Calculated properties

| compound | symmetry | case | functional | result |
|---|---|---|---|---|
| monoclinic indium(II) selenide | C2/m, #12 | - | rev-vdW-DF2 | V/N 30.2 Å³ per atom |
| monoclinic CsSc5Hf2S12 | C2/m, #12 | - | r²SCAN+rVV10 | volumetric mass density 3.61 g/cm3; energy relative to competing phases 1 meV/atom; atomisation energy per atom 5.69 eV per atom |
| tetragonal Ti3BeGe4Sb2 | P4/nmm, #129 | - | DFT-r2SCAN | V/N 16.9 Å³ per atom |
| hexagonal Zr3Ge2Nb6S6 | P-62m, #189 | - | a learned potential, on a structure that the potential relaxed and DFT didn't | volume of the MLFF-optimized structure without DFT optimization 18.81 Å³ per atom; energy of formation ΔE_f from a machine-learned interatomic potential at the geometry optimized with that potential rather than DFT -1.068 eV per atom; energy relative to competing phases from a machine-learning potential, on a geometry optimized with the potential but not with DFT 174 meV/atom |
| orthorhombic BaInI3 | Pnma, #62 | - | DFT-r2SCAN | incompressibility 17 GPa |
| orthorhombic La3InSe6 | Cmc2_1, #36 | - | DD-r²SCANH with spin-orbit coupling | DD-r²SCANH E_g(min. direct) − E_g(fundamental) 0.13 eV |
| rhombohedral CoAlGe2Te6 | R3, #146 | - | DFT-HSE06 | theoretical smallest direct gap 1.61 eV |
| trigonal Zr27O11 | P321, #150 | - | DFT-r2SCAN | V/N 17.1 Å³ per atom |
| CsGe | P-43n | - | DFT-r2SCAN | enthalpy of formation -0.32 eV per atom |
| rhombohedral CaGe(BO3)2 (10-14) surface | R-3, #148 | on: cation | DFT-r2SCAN | energy of adsorption of H2O at a metal or metalloid ion site -0.98 eV; energy of adsorption of NH3 at a metal or metalloid ion site -1.24 eV; cation-site adsorption energy of H2O relative to that of NH3 0.26 eV |
| monoclinic GeSeS | P2_1/c, #14 | - | a fit to the RPA's screening (on r²SCAN's bands) | range-separation parameter 1.16 Å⁻¹ |
| rhombohedral Li2Zr5O2 | R3m, #160 | - | DFT-r2SCAN | V/N 15.9 Å³ per atom |